{"compound": "Nb₃ZrSi₄", "space_group": "Pmm2", "method": "DFT (LDA)", "density of states within about 0.2 eV of the Fermi level [states/eV per atom]": 0.478}
{"compound": "FeRhPdNi", "space_group": "Pmmm", "method": "DFT-PBE", "density of states within about 0.2 eV of the Fermi level [states/eV per atom]": 0.771, "mean Fermi velocity [10⁵ m/s]": 3.610, "spin polarisation near the Fermi level [%]": -18.02, "largest spin moment on one atom [μB]": 3.110}
{"compound": "W₂N (ditungsten nitride)", "space_group": "P3̄m1", "system": "fixed Ta₂N cell", "method": "DFT-PBEsol", "density of states within about 0.2 eV of the Fermi level [states/eV per atom]": 0.793, "mean Fermi velocity [10⁵ m/s]": 5.590}
{"compound": "Co₄AlTi", "space_group": "F4̄3m", "method": "DFT (LDA)", "density of states within about 0.2 eV of the Fermi level [states/eV per atom]": 1.229, "largest spin moment on one atom [μB]": 0.000}
{"compound": "V₂Se₅", "space_group": "I4/mmm", "system": "pressure: 1.5 GPa", "method": "LAK", "density of states within about 0.2 eV of the Fermi level [states/eV per atom]": 0.654}
{"compound": "ScNi2", "space_group": "Fd-3m", "method": "DFT (LDA)", "density of states within about 0.2 eV of the Fermi level [states/eV per atom]": 0.663}
{"compound": "HfSnSe2Te2", "space_group": "Pm", "system": "+2.4% biaxial strain in the (100) plane", "method": "rev-vdW-DF2", "density of states within about 0.2 eV of the Fermi level [states/eV per atom]": 0.390, "mean in-plane stress, positive in tension [GPa]": 1.500}
{"compound": "Cd₅SeTe₄", "space_group": "C2/m", "method": "WC", "density of states within about 0.2 eV of the Fermi level [states/eV per atom]": 0.332}
{"compound": "Bi₂MnLi", "space_group": "P4/nmm", "method": "DFT-r2SCAN", "remark": "not the ground state", "density of states within about 0.2 eV of the Fermi level [states/eV per atom]": 0.604, "spin polarisation near the Fermi level [%]": -28.62, "largest spin moment on one atom [μB]": 3.932}
{"compound": "NiAs-type MoN", "space_group": "P63/mmc", "system": "+4.5% shear strain between [1-100] and [11-20]", "method": "SCAN", "density of states within about 0.2 eV of the Fermi level [states/eV per atom]": 0.453, "mean Fermi velocity [10⁵ m/s]": 7.273}
{"compound": "BiCuOTe", "space_group": "P4/nmm", "system": "-1.5% uniaxial strain parallel to [001]", "method": "DFT-PBE", "remark": "doubtful", "density of states within about 0.2 eV of the Fermi level [states/eV per atom]": 0.082}
{"compound": "TiS", "space_group": "P-6m2", "method": "DFT-PBEsol", "remark": "doubtful", "density of states within about 0.2 eV of the Fermi level [states/eV per atom]": 0.189}
{"compound": "Sn₂Cu₃Ni₃", "space_group": "R3̄m", "method": "DFT-PBEsol", "density of states within about 0.2 eV of the Fermi level [states/eV per atom]": 0.460}
{"compound": "MoTaTe₄", "space_group": "P6̄m2", "system": "(0001)-plane biaxial strain: -1.2%", "method": "r2SCAN+rVV10", "density of states within about 0.2 eV of the Fermi level [states/eV per atom]": 0.511}
{"compound": "Al₄C₂Si", "space_group": "R3m", "method": "DFT-PBE", "density of states within about 0.2 eV of the Fermi level [states/eV per atom]": 0.343}
{"compound": "LaB₆ (lanthanum hexaboride)", "space_group": "Pm3̄m", "method": "DFT-PBE", "density of states within about 0.2 eV of the Fermi level [states/eV per atom]": 0.136, "shear modulus (Hill average) [GPa]": 131.9, "Young's modulus (Hill average) [GPa]": 316.2, "elastic constant C11 [GPa]": 475.3, "elastic constant C12 [GPa]": 24.20, "elastic constant C44 [GPa]": 90.71, "experimental value": "Young's modulus = 393 GPa, C11 = 453.3 GPa (single crystal, 300 K, sound velocity), C12 = 18.2 GPa (single crystal, 300 K, sound velocity), C44 = 90.1 GPa (single crystal, 300 K, sound velocity)"}